Computed values

Al(CH<sub>3</sub>CH(CH<sub>2</sub>)CH<sub>3</sub>)2I* → Al(CH<sub>3</sub>CH(CH<sub>2</sub>)CH<sub>3</sub>)I* + CH<sub>3</sub>CH(CH<sub>2</sub>)CH<sub>3</sub>* on the Al/Sc-terminated Al<sub>3</sub>Sc(111) surface | rev-vdW-DF2 | length of the breaking Al-C bond in the transition state 2.77 angstrom | rigid-slab imaginary frequency at the first-order saddle point, given as a positive number 104 cm^-1 | net charge on the adsorbate at the saddle point (Bader partitioning) -1.19 e | ΔZPE‡ (forward) -0.02 eV
dissociation of Al(CH<sub>3</sub>CH(CH<sub>2</sub>)CH<sub>3</sub>)(Me-amd)* into Al(Me-amd)* and CH<sub>3</sub>CH(CH<sub>2</sub>)CH<sub>3</sub>* on Al/Ir-terminated IrAl(110), Me-amd: N,N'-dimethylacetamidinate | rev-vdW-DF2 | length of the breaking Al-C bond in the transition state 2.74 angstrom | rigid-slab imaginary frequency at the first-order saddle point, given as a positive number 148 cm^-1 | net charge on the adsorbate at the saddle point (Bader partitioning) 0.62 e | ΔZPE‡ (forward) -0.07 eV
the reaction Al(CH3)* + H* → Al* + CH4* on Al/Ni-terminated NiAl(110) | rev-vdW-DF2 | length of the breaking Al-C bond in the transition state 2.17 angstrom | C–H distance in the transition state, forming bond 1.45 angstrom | rigid-slab imaginary frequency at the first-order saddle point, given as a positive number 1284 cm^-1 | net charge on the adsorbate at the saddle point (Bader partitioning) 0.65 e | ΔZPE‡ (forward) -0.03 eV
the reaction AlH(CH3)I* → AlHI* + CH3* on Al-terminated θ-CuAl2(001) | rev-vdW-DF2 | length of the breaking Al-C bond in the transition state 2.71 angstrom | rigid-slab imaginary frequency at the first-order saddle point, given as a positive number 70 cm^-1 | net charge on the adsorbate at the saddle point (Bader partitioning) -0.73 e | ΔZPE‡ (forward) -0.01 eV
the reaction Al(Me-amd)(CH3)2* → Al(Me-amd)(CH3)* + CH3* on Rh(111), Me-amd: N,N'-dimethylacetamidinate | rev-vdW-DF2 | length of the breaking Al-C bond in the transition state 2.45 angstrom | rigid-slab imaginary frequency at the first-order saddle point, given as a positive number 70 cm^-1 | net charge on the adsorbate at the saddle point (Bader partitioning) 0.47 e | ΔZPE‡ (forward) -0.06 eV
dissociation of adsorbed AlH(CH<sub>3</sub>)Br into adsorbed AlHBr and CH<sub>3</sub> on the Al-terminated Al<sub>3</sub>Ta(110) surface | rev-vdW-DF2 | length of the breaking Al-C bond in the transition state 2.70 angstrom | rigid-slab imaginary frequency at the first-order saddle point, given as a positive number 14 cm^-1 | net charge on the adsorbate at the saddle point (Bader partitioning) -0.96 e | ΔZPE‡ (forward) -0.03 eV
reaction Al(CH3CH(CH2)CH3)(CH3CH(CH3)O)* → Al(CH3CH(CH3)O)* + CH3CH(CH2)CH3* on Al-terminated γ-TiAl(110) | rev-vdW-DF2 | length of the breaking Al-C bond in the transition state 2.51 angstrom | rigid-slab imaginary frequency at the first-order saddle point, given as a positive number 7 cm^-1 | net charge on the adsorbate at the saddle point (Bader partitioning) -0.84 e | ΔZPE‡ (forward) -0.03 eV
the reaction Al(CH3)I2* → AlI2* + CH3* on Al-terminated Al3Ti(110) | rev-vdW-DF2 | length of the breaking Al-C bond in the transition state 2.58 angstrom | rigid-slab imaginary frequency at the first-order saddle point, given as a positive number 78 cm^-1 | net charge on the adsorbate at the saddle point (Bader partitioning) -1.31 e | ΔZPE‡ (forward) -0.01 eV
the reaction Al(C2H5)(EtCp)* → Al(C2H5)* + (EtCp)* on Al/Co-terminated CoAl(110) | rev-vdW-DF2 (remark: the saddle has no imaginary mode on a rigid slab) | length of the breaking Al-C bond in the transition state 3.11 angstrom | net charge on the adsorbate at the saddle point (Bader partitioning) -0.10 e | ΔZPE‡ (forward) 0.00 eV
*AlH(CH<sub>3</sub>)<sub>2</sub>Cl + *Rh(CO)<sub>2</sub> → *Rh(CH<sub>3</sub>)(CO)<sub>2</sub> + *AlH(CH<sub>3</sub>)Cl on the mixed Al/Rh-terminated RhAl(110) surface | rev-vdW-DF2 (remark: the barrier may be far too high, as the path may not begin at the reactant's lowest pose) | length of the breaking Al-C bond in the transition state 2.32 angstrom | C–Rh distance in the transition state, forming bond 2.28 angstrom | rigid-slab imaginary frequency at the first-order saddle point, given as a positive number 309 cm^-1 | net charge on the adsorbate at the saddle point (Bader partitioning) -1.27 e | ΔZPE‡ (forward) 0.01 eV